Simulation summary

r²SCAN predicts that CuTeCl (space group P1) has an enthalpy of formation of -0.4 eV per atom.
r²SCAN gives rhombohedral rubidium thiocyanate (space group R3m) an enthalpy of formation of -0.5 eV per atom. When RbSCN (Pbcm) is measured, the formation enthalpy is -54 kcal/mol (thiocyanate).
r²SCAN gives hexagonal AlMg₃Si₂Y₃ (space group P-62m) an enthalpy of formation of -0.5 eV per atom.
r2SCAN+rVV10 predicts that monoclinic Al₃F₁₃K₂Tl₂ (space group P2₁/m) has an enthalpy of formation of -3.4 eV per atom.
r²SCAN gives orthorhombic CoGeHf (space group Pnma) (NSP calculation) an enthalpy of formation of -0.6 eV per atom.
r²SCAN gives orthorhombic B₄CaIr₄Sc (space group F222) an enthalpy of formation of -0.7 eV per atom.
r2SCAN+rVV10 gives Fe4OS3 (space group P4mm) an enthalpy of formation of -0.6 eV per atom.
GGA-PBE gives hexagonal CrGa₃Ir₃Ti₂ (space group P6₃/mcm) an enthalpy of formation of -0.5 eV per atom.
r2SCAN+rVV10 predicts that RaBaTe4 (space group I422) has an enthalpy of formation of -1.4 eV per atom.
r2SCAN+D4 gives orthorhombic Bi₂Ir₃SbZr₃ (space group Imm2) an enthalpy of formation of -0.9 eV per atom.
r2SCAN+U gives low-cristobalite AlPO4 (space group C2221) an enthalpy of formation of -3.0 eV per atom. When AlPO4 (phase not stated) is measured, the formation enthalpy is -1733.8 kJ/mol (single crystal, 298 K).
r²SCAN predicts that monoclinic F₆Na₃Rh (space group C2/m) has an enthalpy of formation of -2.5 eV per atom.
r²SCAN gives monoclinic Bi₃PtRhSb (space group C2/m) (NSP calculation) an enthalpy of formation of -0.2 eV per atom.
r²SCAN predicts that cubic IrPaSn (space group F-43m) has an enthalpy of formation of -0.8 eV per atom.
r²SCAN predicts that AgTaO3 (space group I4/mcm) has an enthalpy of formation of -2.2 eV per atom.
r2SCAN+U predicts that Ba2Co2O5 (space group P21) has an enthalpy of formation of -2.1 eV per atom.
r²SCAN gives cubic Pd₂ScZn (space group Fm-3m) an enthalpy of formation of -0.8 eV per atom.
GGA-PBE gives tetragonal N₄OTi₅ (space group I4/m) an enthalpy of formation of -1.9 eV per atom.
r²SCAN predicts that orthorhombic Al₆Fe₄GdZn₂ (space group Immm) has an enthalpy of formation of -0.3 eV per atom.
r²SCAN predicts that BaZrF6 (space group R-3m) has an enthalpy of formation of -4.1 eV per atom.
r2SCAN+U+rVV10 predicts that CsNiMoCl6 (space group P-6m2) has an enthalpy of formation of -1.4 eV per atom.
r²SCAN predicts that BaNi2Ge2O8 (space group P-1) has an enthalpy of formation of -1.7 eV per atom.
r2SCAN+U gives CoSb2O4 (space group P42/mbc) an enthalpy of formation of -1.5 eV per atom.
r²SCAN gives tetragonal O₄ReSi (space group I4₁md) an enthalpy of formation of -2.1 eV per atom.
r²SCAN gives hexagonal BaIn₅Ni₃ (space group P6/mmm) an enthalpy of formation of -0.3 eV per atom.
r²SCAN predicts that La3Rh4Ge4 (space group Immm) has an enthalpy of formation of -1.0 eV per atom.
HSE gives ZnSiSb2 (space group I-42d) an enthalpy of formation of 0.0 eV per atom.
GGA-PBE gives Rb2LiLuCl6 (space group Fm-3m) an enthalpy of formation of -2.1 eV per atom.
GGA-PBE predicts that cubic lithium borohydride (space group F-43m) has an enthalpy of formation of -0.3 eV per atom. As measured, LiBH4 (Pnma) has a formation enthalpy of -45 kcal/mol (298 K).
GGA-PBE gives GdScRh2 (space group P4/mmm) an enthalpy of formation of -0.5 eV per atom.
r²SCAN gives CrB-type niobium monoboride an enthalpy of formation of -0.9 eV per atom.
r2SCAN+rVV10 predicts that cubic rubidium borohydride (space group Fm-3m) has an enthalpy of formation of -0.4 eV per atom. Experimentally, RbBH4 (face-centred cubic, Fm-3m) has a formation enthalpy of -59 kcal/mol (298 K).